crystal, symmetry, method, ΔEf [eV per atom]
NiRhCuSb, F-43m, DFT-r2SCAN, -0.14
CaCe2RhPt2Pb3, Amm2, DFT-r2SCAN, -0.87
Mg5Ni6Ga, Immm, DFT-r2SCAN, -0.17
quadruple perovskite CaCu3Fe4O12, Im-3, r2SCAN+U, -1.45
Ti3Co2, P4/mmm, DFT-r2SCAN, -0.31
Fr2S2O6, P6_3mc, DFT-r2SCAN, -1.75
BaSr2Ag9, R-3m, DFT-r2SCAN, -0.20
TiNi9Sb2, P4/mmm, DFT-r2SCAN, -0.21
RbRh5S8, C2/m, DFT-r2SCAN, -0.70
Mg6PtAu2, Immm, DFT-r2SCAN, -0.52
La7Pd17P12, C2/m, DFT-r2SCAN, -1.08
Rb4K2Hg2O, C2/m, DFT-r2SCAN, -0.46
YNi4B2, P42/mnm, DFT-r2SCAN, -0.40
Sc2ZrGaC, P4/mmm, DFT-r2SCAN, -0.74
Y4Pd3Al, Pmm2, DFT-r2SCAN, -0.79
Mn2Fe2NiIrAl2, P-4m2, DFT-r2SCAN, -0.36